Simulation summary

Calculations on the reaction cyclo[C(CHC)CHCHCHCHCH]* + O* → cyclo[C(CC)CHCHCHCHCH]* + OH* on Mo(111) with harmonic transition-state theory on rev-vdW-DF2 (remark: this method missed its lab check on barriers) yield a log10(k_f/s⁻¹) at 200 °C, per site at unit coverages of -0.8, a log10(k_f/s⁻¹) at 300 °C, per site at unit coverages of 1.7, a log10(k_f/s⁻¹) at 400 °C, per site at unit coverages of 3.5 and a log10 of the reverse rate coefficient in s⁻¹ per surface site at 300 °C, for unit coverages of the reacting species of 5.5.
Calculations on Na on Al's site in zinc-blende AlP (F-43m) (charge -2, no free-carrier scattering) with r²SCAN + T-matrix and Boltzmann transport (remark: this method missed its lab check on dopants that give free carriers; the defect's scattering is probably a little low) yield a lattice thermal conductivity κ_L (300 K, 1e17 defects/cm³) of 105 W m⁻¹ K⁻¹, a lattice component of the thermal conductivity at room temperature with 1 × 10¹⁸ defects per cm³ of 103 W m⁻¹ K⁻¹, a lattice heat conductivity for 1 × 10¹⁹ defects per cubic centimeter at room temperature of 86.5 W m⁻¹ K⁻¹, a lattice thermal conductivity at room temperature for a defect concentration of 1 × 10²⁰ cm⁻³ of 46.3 W m⁻¹ K⁻¹ and a phonon thermal conductivity at room temperature and a defect density of 1 × 10²¹ cm⁻³ of 16.6 W m⁻¹ K⁻¹.